Crystal  System  Functional  Remark  Result
interstitial oxygen in amorphous InGaZnO4 quenched at 3 K/ps  at a site where it rests at charge 0 as a peroxide ion, with O bonded to In at 2.19 Å, In at 2.22 Å, Zn at 2.26 Å, and O bonded to Ga at 2.10 Å, Zn at 2.11 Å  r2SCAN meta-GGA  a learned potential made the glass; not checked against measurements, and a related check on crystals missed; a single hole may be bound too weakly; one site in one model  transition level below conduction band (0/-1) 0.73 eV; transition level below conduction band (-1/-2) 0.92 eV; transition level above valence band (0/-1) 0.83 eV; transition level above valence band (-1/-2) 0.64 eV
N on O's site in amorphous In-Ga-Zn oxide (In:Ga:Zn = 10:1:1)  at an O site originally bonded to Ga at 1.84 Å, Ga at 1.86 Å, Zn at 1.94 Å  DD-PBE0  a learned potential made the glass; not checked against measurements, and a related check on crystals missed; a single hole may be bound too weakly; one site in one model; includes a lasting rearrangement of the glass  transition level below conduction band (+1/0) 0.31 eV; transition level below conduction band (0/-1) 0.26 eV; transition level above valence band (+1/0) 2.50 eV; transition level above valence band (0/-1) 2.55 eV
Cl dopant at the O site of amorphous Ga-Zn-O with cation ratio Ga:Zn = 1:5  averaged across sites  HSE06 hybrid DFT  a learned potential made the glass; not checked against measurements; some of its traps are shallow in r2SCAN, and may ionise in a larger cell  transition level below conduction band (+1/-1) -0.18 eV
N dopant at the O site of amorphous Ga-Zn-O with cation ratio Ga:Zn = 5:1  O site, first coordination shell in the undefected structure: 3 Ga at 1.87, 1.93, 1.95 Å  HISS  a learned potential made the glass; not checked against measurements, and a related check on crystals missed; a single hole may be bound too weakly; one site in one model  transition level below conduction band (+1/0) 2.02 eV; transition level below conduction band (0/-1) 1.66 eV; transition level above valence band (+1/0) 2.28 eV; transition level above valence band (0/-1) 2.64 eV